Calculated properties

PBEsol at r²SCAN's lattice predicts that an interstitial copper atom next to substitutional carbon on the silicon site in quartz (SiO2) (space group No. 154) (C1 geometry, q = +2) has a ⟨d(C–O)⟩ over 3 O neighbors of the defect C of 1.290 Å.